Simulation summary

formula & symmetry & system & functional & remark & total energy with respect to the P3m1 configuration with 33% unlike-atom pairs [meV atom⁻¹] \\
\hline
ordered Mg$_{0.5}$Zn$_{0.5}$O & P3m1, no. 156 & ordered P3m1 structure with 50% unlike-atom pairs & HSE06 & doubtful: it includes the strain energy of another functional's geometry & -2.687 \\
ordered Ga$_{0.5}$Al$_{0.5}$N & P3m1, no. 156 & ordered P3m1 structure with 17% unlike-atom pairs & PBE & - & -0.868 \\
Ga2PAs & P3m1 & P3m1 order with 17% unlike pairs & r²SCAN+D3(BJ) & - & -0.111 \\
Zn$_3$S$_2$Se & P6$_3$mc, no. 186 & - & PET-OMat-S (machine-learned potential) & - & -0.017 \\